First-principles data

Calculations on the reaction Mo(CO)6 → Mo(CO)5* + CO at a full inhibitor layer of methanesulfonic acid (bound by MeSO3H + OH* → CH3SO3* + H2O; 3.4 per nm²), less one molecule per cell, on a-SiO2 slab with 4.1 surface OH per nm² (1.45 nm² cell) with ωB97M-V//r²SCAN+rVV10 (remark: not checked against measurements; one patch of a glass that a learned potential made; the slab has a lower form) yield a transition-state energy (relative to the separated reactants) of 0.41 eV, an activation barrier (from the adsorbed state) of 1.32 eV, a shift of the transition-state energy by the inhibitor (inhibited less uninhibited surface, each at its best site) of 0.20 eV, a reaction energy (from the separated reactants to the adsorbed products) of 0.29 eV and a reaction energy (from the separated reactants to the separated products) of 0.55 eV. With rev-vdW-DF2//r²SCAN+rVV10, we obtain for the reaction N-H* + Ru(tmm)(CO)3 → N-Ru(CO)3(tmm·H)* (Ru(tmm)(CO)3 = tricarbonyl(trimethylenemethane)ruthenium) at a full inhibitor layer of dichlorodimethylsilane (bound by SiMe2Cl2 + H* → SiC2H6Cl* + HCl; 2.6 per nm²), less one molecule per cell, on amorphous Si3N4 with 4.3 NH2 and 4.3 NH per 100 Å² of surface (1.16 nm² cell) (remark: not checked against measurements; from a constrained structure, not a true saddle; its edge-sharing tetrahedra may be unusually reactive; one patch of a glass that a learned potential made; the slab has a lower form; the true top may be higher) a transition-state energy (relative to the separated reactants) of 0.69 eV, an activation barrier (from the adsorbed state) of 1.21 eV and a shift of the transition-state energy by the inhibitor (inhibited less uninhibited surface, each at its best site) of 0.30 eV. With rev-vdW-DF2//r²SCAN+rVV10, we obtain for the reaction Ru(tmm)(CO)3 → C7H5O3Ru* + H* (by C-H scission; Ru(tmm)(CO)3 = tricarbonyl(trimethylenemethane)ruthenium) at a full inhibitor layer of acetylacetone (enol) (bound by Hacac → C5H7O2* + ½ H2; 2.7 per nm²), less one molecule per cell, on pristine W(110) (1.48 nm² cell) (remark: not checked against measurements) a transition-state energy (relative to the separated reactants) of -3.91 eV, an activation barrier (from the adsorbed state) of 0.36 eV, a shift of the transition-state energy by the inhibitor (inhibited less uninhibited surface, each at its best site) of 1.09 eV and a reaction energy (from the separated reactants to the adsorbed products) of -4.49 eV. With r²SCAN+rVV10, we obtain for the reaction [C6H15O3Si]* + Hf(NMe2)4 → NMe2* + [C6H15O3Si]Hf(NMe2)3* (Hf(NMe2)4 = tetrakis(dimethylamido)hafnium) at a full inhibitor layer of trimethoxy(propyl)silane (bound by Si(nPr)(OMe)3 → SiC6H15O3* + ½ H2; 1.9 per nm²) on pristine Ru(0001) (1.57 nm² cell) (remark: not checked against measurements; an unconfirmed saddle) a transition-state energy (relative to the separated reactants) of 1.06 eV and an activation barrier (from the adsorbed state) of 1.84 eV.